Computed values

Mo2N (I41/amd); r2SCAN; K0: 319 GPa; vs experiment: Mo2N (phase not stated): bulk modulus 301 GPa